Relaxed structures from a DFT study of the reaction O-H* + BCl3 + H2O → O-BCl2* + HCl + H2O (first ligand exchange) on α-cristobalite SiO2(101) with 4.9 single silanols per nm²

They can include metastable forms, forms that only their symmetry keeps from distorting, and reference structures, such as a clean host or a free molecule. Many lattices were held, and may come from another functional. Learned potentials proposed many of the starting structures, and made any amorphous part.

A slab (1 B, 2 Cl, 15 H, 64 O and 32 Si atoms), relaxed in r2SCAN+rVV10 with the first 40 atoms held:
114
Lattice="12.8567 0 0 -2.0524 12.6918 0 0 0 25" pbc="T T F"
H 7.08 2.814 6
H 3.353 5.987 6
H -0.375 9.16 6
H 8.755 12.333 6
H 1.73 0.184 6.474
H 10.859 3.357 6.474
H 7.132 6.53 6.474
H 3.405 9.703 6.474
O 5.86 1.102 7.332
O 2.133 4.275 7.332
O 11.262 7.448 7.332
O 7.535 10.621 7.332
Si 6.589 2.542 7.355
Si 2.862 5.715 7.355
Si -0.866 8.888 7.355
Si 8.264 12.061 7.355
Si 2.254 0.295 7.843
O 9.267 0.518 7.774
Si 11.383 3.467 7.843
O 5.539 3.691 7.774
Si 7.656 6.64 7.843
O 1.812 6.864 7.774
Si 3.929 9.813 7.843
O 10.941 10.037 7.774
O 0 2.816 7.898
O 9.129 5.989 7.898
O 5.402 9.162 7.898
O 1.675 12.335 7.898
Si 5.232 0.017 8.345
O 2.383 1.84 8.29
Si 1.505 3.19 8.345
O 11.512 5.013 8.29
Si 10.634 6.363 8.345
O 7.785 8.186 8.29
Si 6.907 9.536 8.345
O 4.058 11.358 8.29
O 7.806 2.577 8.414
O 4.078 5.75 8.414
O 0.351 8.923 8.414
O 9.481 12.096 8.414
Si 10.777 11.238 8.85
Si 9.107 1.72 8.854
O 10.409 2.677 8.865
Si 5.379 4.893 8.854
O 6.681 5.848 8.866
Si 1.652 8.064 8.852
O 2.951 9.024 8.867
O -0.772 12.189 8.868
O 5.236 0.643 9.837
O 1.523 3.84 9.818
O 10.664 7.011 9.82
O 6.932 10.18 9.821
O 1.465 7.478 10.348
O 10.55 10.663 10.342
O 8.928 1.15 10.356
O 5.189 4.324 10.356
O 0.102 2.15 11.238
O 9.208 5.335 11.218
O 5.453 8.522 11.219
Si 4.591 0.425 11.299
Si 0.857 3.585 11.26
Si 9.984 6.757 11.255
Si 6.249 9.934 11.257
O 1.717 11.714 11.285
O -0.179 4.779 11.596
O 8.958 7.958 11.584
O 5.239 11.147 11.587
O 3.589 1.641 11.651
Si 9.401 1.361 11.894
Si 5.671 4.546 11.889
Si 1.93 7.684 11.886
Si 11.03 10.855 11.874
O 10.877 0.76 12.145
O 7.141 3.933 12.134
O 3.407 7.096 12.149
O -0.356 10.214 12.07
O 2.033 9.26 12.243
O 9.515 2.928 12.274
O 5.792 6.114 12.257
Si 1.176 10.613 12.332
O -1.674 12.413 12.268
O 5.756 0.417 12.417
Si 12.429 1.119 12.383
O 2.024 3.638 12.376
Si 8.689 4.31 12.371
O 11.141 6.78 12.388
Si 4.954 7.488 12.372
O 7.406 9.94 12.389
Si -0.401 5.907 12.742
Si 8.722 9.069 12.742
O 8.346 0.575 12.83
Si 3.342 2.788 12.774
O 4.622 3.774 12.849
O 0.876 6.898 12.827
O 9.992 10.069 12.834
Si 5.037 12.25 12.763
O -0.18 1.805 13.839
O 8.917 5.021 13.822
O 5.188 8.19 13.825
O 1.35 11.301 13.81
H 0.734 1.785 14.164
O 2.935 2.147 14.208
H 9.818 4.963 14.173
O -0.757 5.192 14.161
H 6.093 8.148 14.169
O 8.376 8.329 14.15
O 4.784 11.52 14.186
H -0.363 4.331 14.341
H 8.716 7.435 14.278
H 4.979 10.578 14.261
H 3.493 1.496 14.655
B 1.88 11.078 15.013
Cl 2.362 9.488 15.568
Cl 2.029 12.439 16.133

A slab (1 B, 2 Cl, 15 H, 64 O and 32 Si atoms), relaxed in r2SCAN+rVV10 with the first 40 atoms held:
114
Lattice="12.8567 0 0 -2.0524 12.6918 0 0 0 25" pbc="T T F"
H 7.08 2.814 6
H 3.353 5.987 6
H -0.375 9.16 6
H 8.755 12.333 6
H 1.73 0.184 6.474
H 10.859 3.357 6.474
H 7.132 6.53 6.474
H 3.405 9.703 6.474
O 5.86 1.102 7.332
O 2.133 4.275 7.332
O 11.262 7.448 7.332
O 7.535 10.621 7.332
Si 6.589 2.542 7.355
Si 2.862 5.715 7.355
Si -0.866 8.888 7.355
Si 8.264 12.061 7.355
Si 2.254 0.295 7.843
O 9.267 0.518 7.774
Si 11.383 3.467 7.843
O 5.539 3.691 7.774
Si 7.656 6.64 7.843
O 1.812 6.864 7.774
Si 3.929 9.813 7.843
O 10.941 10.037 7.774
O 0 2.816 7.898
O 9.129 5.989 7.898
O 5.402 9.162 7.898
O 1.675 12.335 7.898
Si 5.232 0.017 8.345
O 2.383 1.84 8.29
Si 1.505 3.19 8.345
O 11.512 5.013 8.29
Si 10.634 6.363 8.345
O 7.785 8.186 8.29
Si 6.907 9.536 8.345
O 4.058 11.358 8.29
O 7.806 2.577 8.414
O 4.078 5.75 8.414
O 0.351 8.923 8.414
O 9.481 12.096 8.414
Si 10.774 11.238 8.847
Si 9.108 1.72 8.854
O 10.409 2.677 8.864
Si 5.379 4.893 8.855
O 6.682 5.848 8.865
Si 1.651 8.065 8.854
O 2.953 9.022 8.867
O -0.771 12.185 8.869
O 5.247 0.633 9.841
O 1.529 3.831 9.823
O 10.672 7.01 9.819
O 6.933 10.178 9.822
O 10.512 10.665 10.334
O 8.935 1.148 10.354
O 5.192 4.325 10.357
O 1.458 7.495 10.355
O 0.146 2.103 11.238
O 9.235 5.308 11.204
O 5.483 8.497 11.22
Si 4.624 0.39 11.31
Si 0.879 3.549 11.267
Si 10.003 6.734 11.255
Si 6.27 9.916 11.265
O 1.768 11.668 11.286
O -0.172 4.725 11.618
O 8.966 7.921 11.597
O 5.253 11.117 11.614
O 3.607 1.592 11.671
Si 9.423 1.349 11.889
Si 5.686 4.53 11.889
Si 1.933 7.666 11.895
Si 11.031 10.82 11.854
O -0.35 10.17 11.96
O 10.9 0.739 12.123
O 7.161 3.92 12.117
O 3.417 7.082 12.122
O 9.54 2.913 12.28
O 5.797 6.094 12.279
O 2.025 9.23 12.316
Si 1.161 10.584 12.312
O -1.658 12.368 12.289
O 5.788 0.389 12.428
Si 12.452 1.082 12.381
O 2.052 3.603 12.378
Si 8.708 4.293 12.362
O 11.164 6.751 12.382
Si 4.96 7.471 12.369
O 7.435 9.919 12.386
Si -0.388 5.867 12.749
O 8.375 0.566 12.829
Si 3.369 2.753 12.779
O 4.649 3.739 12.846
O 0.899 6.844 12.827
Si 8.739 9.038 12.75
O 10.022 10.024 12.834
Si 5.073 12.23 12.787
O -0.172 1.773 13.838
O 8.927 5.016 13.809
O 5.161 8.184 13.822
O 1.25 11.311 13.785
H 0.737 1.755 14.175
O 2.967 2.124 14.222
H 9.825 4.959 14.168
O -0.754 5.169 14.174
H 6.059 8.155 14.183
O 8.387 8.306 14.16
O 4.896 11.523 14.228
H 8.707 7.403 14.281
H 4.924 10.559 14.261
H -0.374 4.301 14.356
H 3.509 1.445 14.641
B 0.878 10.989 15.026
Cl 0.147 9.441 15.412
Cl 1.114 12.17 16.309

A slab (1 B, 2 Cl, 15 H, 64 O and 32 Si atoms), relaxed in r2SCAN+rVV10 with the first 40 atoms held:
114
Lattice="12.8567 0 0 -2.0524 12.6918 0 0 0 25" pbc="T T F"
H 7.08 2.814 6
H 3.353 5.987 6
H -0.375 9.16 6
H 8.755 12.333 6
H 1.73 0.184 6.474
H 10.859 3.357 6.474
H 7.132 6.53 6.474
H 3.405 9.703 6.474
O 5.86 1.102 7.332
O 2.133 4.275 7.332
O 11.262 7.448 7.332
O 7.535 10.621 7.332
Si 6.589 2.542 7.355
Si 2.862 5.715 7.355
Si -0.866 8.888 7.355
Si 8.264 12.061 7.355
Si 2.254 0.294 7.843
O 9.266 0.518 7.774
Si 11.383 3.467 7.843
O 5.539 3.691 7.774
Si 7.656 6.64 7.843
O 1.812 6.864 7.774
Si 3.929 9.813 7.843
O 10.942 10.037 7.774
O 0 2.816 7.898
O 9.129 5.989 7.898
O 5.402 9.162 7.898
O 1.675 12.335 7.898
Si 5.232 0.017 8.345
O 2.383 1.84 8.29
Si 1.505 3.19 8.345
O 11.512 5.013 8.29
Si 10.634 6.363 8.345
O 7.785 8.186 8.29
Si 6.907 9.536 8.345
O 4.058 11.358 8.29
O 7.806 2.577 8.414
O 4.078 5.75 8.414
O 0.351 8.923 8.414
O 9.48 12.096 8.414
Si 10.774 11.238 8.848
Si 9.108 1.719 8.854
O 10.409 2.677 8.865
Si 5.379 4.893 8.855
O 6.681 5.848 8.866
Si 1.651 8.065 8.854
O 2.953 9.022 8.868
O -0.771 12.185 8.87
O 5.249 0.633 9.841
O 1.528 3.828 9.824
O 10.671 7.012 9.819
O 6.934 10.179 9.822
O 10.514 10.664 10.335
O 8.934 1.149 10.354
O 5.193 4.327 10.358
O 1.458 7.496 10.356
O 0.141 2.104 11.242
O 9.238 5.306 11.203
O 5.488 8.495 11.22
Si 4.623 0.387 11.308
Si 0.88 3.547 11.27
Si 10.002 6.733 11.254
Si 6.27 9.915 11.264
O 1.766 11.664 11.276
O -0.168 4.726 11.621
O 8.963 7.918 11.598
O 5.252 11.115 11.613
O 3.606 1.589 11.671
Si 9.421 1.349 11.889
Si 5.686 4.53 11.89
Si 1.935 7.667 11.895
Si 11.03 10.819 11.857
O -0.351 10.169 11.969
O 10.897 0.736 12.124
O 7.162 3.921 12.116
O 3.418 7.083 12.122
O 9.54 2.912 12.28
O 5.797 6.093 12.284
O 2.026 9.231 12.316
Si 1.162 10.585 12.309
O -1.66 12.368 12.291
O 5.784 0.38 12.429
Si 12.448 1.08 12.384
O 2.051 3.596 12.382
Si 8.709 4.292 12.361
O 11.164 6.753 12.38
Si 4.961 7.471 12.37
O 7.436 9.921 12.385
Si -0.388 5.872 12.748
O 8.37 0.569 12.829
Si 3.37 2.749 12.781
O 4.65 3.735 12.844
O 0.9 6.848 12.828
Si 8.737 9.036 12.75
O 10.021 10.021 12.834
Si 5.073 12.227 12.786
O -0.177 1.768 13.842
O 8.928 5.016 13.808
O 5.156 8.187 13.822
O 1.269 11.316 13.777
H 0.73 1.743 14.183
O 2.977 2.12 14.226
H 9.828 4.96 14.164
O -0.76 5.179 14.175
H 6.057 8.173 14.179
O 8.382 8.306 14.16
O 4.911 11.519 14.229
H 8.693 7.399 14.277
H 4.889 10.555 14.255
H -0.358 4.326 14.376
H 3.539 1.468 14.66
B 0.935 11.021 15.034
Cl 0.132 9.522 15.464
Cl 1.304 12.192 16.297
